* Zr₂Ru₃Sb₂ [R3m, #160], p-type carriers: HSE06 + SOC (S²σ/τ)_max at T = 300 K 7.6 ×10¹⁰ W/(m K² s), (S²σ/τ)_max at T = 600 K 24 ×10¹⁰ W/(m K² s), (S²σ/τ)_max at T = 900 K 43 ×10¹⁰ W/(m K² s)
* BaGa2Te2S2 [Cccm]: r²SCAN+rVV10 u_rms(Ba) along a at 298 K 0.158 angstrom, root mean square displacement (RMSD) of Ba along the crystallographic b axis at 298 K 0.111 angstrom, rms thermal displacement of Ba atoms parallel to c at 298 K 0.142 angstrom, u_rms(Ga) along a at 298 K 0.093 angstrom, root mean square displacement (RMSD) of Ga along the crystallographic b axis at 298 K 0.133 angstrom, rms thermal displacement of Ga atoms parallel to c at 298 K 0.124 angstrom